Within LDA, perovskite LiNiH<sub>3</sub> is found to have an average DOS within approximately ±0.4 eV of the Fermi level of 0.152 states/eV per atom. Within GGA-PBEsol, a neutral vacant Co site (Va_Co) in hexagonal TbCo3B2 (terbium cobalt boride) (P6/mmm) (36-atom cell) is found to have an average DOS within approximately ±0.4 eV of the Fermi level of 1.377 states/eV per atom, a spin polarization ratio near the Fermi energy of -64.15 %, a net magnetic moment of the simulation cell (spin only) of 37.8 μB and a largest local magnetic moment (spin contribution) of 5.985 μB. Si-site Sb in SrNiSi<sub>2</sub> (#166) (1 of 16 replaced) was studied in GGA-PBEsol, where its average DOS within approximately ±0.4 eV of the Fermi level equals 0.341 states/eV per atom. Within HSE, SrMg<sub>2</sub>Pt (#160) is found to have an average DOS within approximately ±0.4 eV of the Fermi level of 0.495 states/eV per atom. Within HLE17, a neutral Si-on-Co antisite in CoAlSi (P21/m) (36-atom cell) is found to have an average DOS within approximately ±0.4 eV of the Fermi level of 0.416 states/eV per atom. SRO (#167) was studied in GGA-PBEsol, where its average DOS within approximately ±0.4 eV of the Fermi level equals 0.528 states/eV per atom, its spin polarization ratio near the Fermi energy equals -11.01 % and its largest local magnetic moment (spin contribution) equals 1.103 μB. Experiment gives SrRuO3 (perovskite, Pnma) an ordered moment of 1.4 μB (for Ru, neutron diffraction). Within SCAN, monoclinic Sr2SnRuO6 (C2/m) (remark: doubtful: the run may have ended in a false, metastable or unconverged electronic or spin state) is found to have an average DOS within approximately ±0.4 eV of the Fermi level of 0.685 states/eV per atom and a largest local magnetic moment (spin contribution) of 0.000 μB. Sn-site Ag in hexagonal Ti<sub>3</sub>Sn (with 8.33% silver) was studied in r²SCAN (remark: doubtful: the average over energy may be far from the value at the Fermi level itself, and can even change the other way), where its average DOS within approximately ±0.4 eV of the Fermi level equals 1.083 states/eV per atom. A neutral Zr antisite on the Ti site (site 3 of 3) in Zr<sub>2</sub>Ti<sub>3</sub>NbN<sub>6</sub> (#6) (24-atom supercell) was studied in GGA-PBEsol, where its average DOS within approximately ±0.4 eV of the Fermi level equals 0.377 states/eV per atom. Within optPBE-vdW, Pd<sub>12</sub>In<sub>3</sub>Sb (#123) is found to have an average DOS within approximately ±0.4 eV of the Fermi level of 0.638 states/eV per atom. C-site P (site 1 of 7) in Nb<sub>2</sub>W<sub>2</sub>Mo<sub>3</sub>C<sub>7</sub> (#156) (with 4.76% phosphorus) was studied in r²SCAN, where its average DOS within approximately ±0.4 eV of the Fermi level equals 0.329 states/eV per atom. Co-site Fe in Ta<sub>4</sub>RhCo (#124) (1 of 4 replaced) was studied in MS-PBEl, where its average DOS within approximately ±0.4 eV of the Fermi level equals 0.868 states/eV per atom.